{"compound": "CsPd3Te2", "space_group": "R-3m", "system": "(01-12)-oriented surface", "method": "r2SCAN+rVV10", "WF [eV]": 4.39}